Calculated properties

Compound	Space group	System	Functional	Remark	Surface energy [J/m²]
RhKSe$_2$ (11$\bar{2}$0)	R$\bar{3}$m, #166	9.6 Å slab	r2SCAN	-	0.70
Ca$_3$STe$_2$ (10$\bar{1}$0)	P6$_3$/mmc, #194	7.3 Å slab	r2SCAN+SOC	doubtful: the cells may differ in a second way, such as a distortion that only some of them made, so their differences needn't come from the stated change	0.82
SnKH (100)	Ama2, #40	9.3 Å slab	r2SCAN	-	0.45
Tl$_2$CaBr$_4$ (001)	C2/m, #12	15.8 Å slab	HSE06	-	0.05
Rh$_3$Cr (100)	I4/mmm, #139	7.5 Å slab	MACE-MPA-0 (machine-learned potential)	-	2.27
PtCeSi (100)	I4$_1$md, #109	4.1 Å slab	GAM	doubtful: it includes the strain energy of another functional's geometry	1.14
NiLuLiGe (110)	F$\bar{4}$3m, #216	4.3 Å slab	r2SCAN	-	1.10
Pt$_2$CoRh$_6$ (100)	C2/m, #12	21.6 Å slab	r2SCAN	-	2.61
Sn$_2$ZnHf$_6$ (10$\bar{1}$0)	P$\bar{6}$2m, #189	13.2 Å slab	PBEsol	-	1.97
indium(III) arsenate (InAsO$_4$)	I4$_1$/amd, #141	(110) surface plane, 9.7 Å slab	PBEsol	-	0.66
Zn$_2$AgBa (11$\bar{2}$0)	R3m, #160	4.5 Å slab	r2SCAN+SOC	-	0.69
Nb4AlSiC2	P-6m2	(11-20) surface, 6.3 Å film	MACE-MPA-0 (machine-learned potential)	-	2.27
RuTi$_3$ (110)	P4/mmm, #123	4.3 Å slab	HSE03	doubtful: it includes the strain energy of another functional's geometry	2.03
CaNiAsN	P4/nmm	(100) surface, 3.7 Å film	r2SCAN	-	1.07
Sc$_3$GeS$_2$ (11$\bar{2}$0)	P$\bar{3}$m1, #164	3.7 Å slab	HSE12+SOC	doubtful: it includes the strain energy of another functional's geometry	1.13
PtNi (11$\bar{2}$0)	P3m1, #156	6.7 Å slab	r2SCAN	-	2.13
CeSiO4	I41/amd	(110) surface, 9.9 Å film	TM	doubtful: it includes the strain energy of another functional's geometry	1.11
Y$_2$Mg (110)	P4/mmm, #123	7.8 Å slab	PET-MAD-S 1.6 (machine-learned potential)	-	0.99
PdPtMg$_4$Ge$_2$ (11$\bar{2}$0)	P$\bar{6}$m2, #187	4.4 Å slab	optB88-vdW	doubtful: it includes the strain energy of another functional's geometry	0.86
Ge4S2SeTe	P21/m	(010) surface, 7.8 Å film	WC	doubtful: it includes the strain energy of another functional's geometry	0.26
LuSeO$_3$F (010)	P2$_1$/m, #11	6.9 Å slab	HSE06	-	0.40
Fe$_4$ScSi$_2$ (001)	P4$_2$/mnm, #136	9.3 Å slab	PET-OMat-S (machine-learned potential)	-	2.39
ordered GaP$_{0.4}$As$_{0.4}$Sb$_{0.2}$ (100)	C2, #5	13.4 Å slab	LDA	doubtful: it includes the strain energy of another functional's geometry	1.09
CrNbN (110)	P4/nmm, #129	8.5 Å slab	mBEEF	doubtful: it includes the strain energy of another functional's geometry	2.01